crystal & symmetry & case & method & result \\
\hline
ZrTeSe$_{2}$ & #31 & carriers: both & hybrid DFT (HSE06) & effective mass m* of electrons along the axis of smallest mass from the HSE06 hybrid functional 0.10 m_e; m$_{e}$* (HSE06, heaviest direction) 2.80 m_e; electron density-of-states effective mass (HSE06) 1.19 m_e; assured electron density-of-states effective mass (HSE06) 1.19 m_e; N$_{v}$*K* (electrons, HSE06) 8.9; assured N$_{v}$*K* for electrons (HSE06) 8.9 \\
InAsSe$_{3}$ & #12 & carriers: electrons & hybrid DFT (HSE06) & effective mass m* of electrons along the axis of smallest mass from the HSE06 hybrid functional 0.12 m_e; m$_{e}$* (HSE06, heaviest direction) 0.91 m_e; assured electron density-of-states effective mass (HSE06) 0.36 m_e; N$_{v}$*K* (electrons, HSE06) 1.7; assured N$_{v}$*K* for electrons (HSE06) 1.4; minimum vertical separation between the two lowest conduction bands near the CBM (HSE06) 0.26 eV \\